compound; symmetry; system; functional; remark; defect formation energy of the +3 charge state for E_F at the valence band edge [eV]; defect formation energy of the +2 charge state for E_F at the valence band edge [eV]; defect formation energy of the +1 charge state for E_F at the valence band edge [eV]; defect formation energy of the 0 charge state for E_F at the valence band edge [eV]; defect formation energy of the -1 charge state for E_F at the valence band edge [eV]
Mg3HgS4; P-43m; Cr on Mg's site, in the growth that favours it most; r2SCAN with HSE06 band edges; further charges may be stable; -0.62; -0.94; -0.17; 1.44; 4.44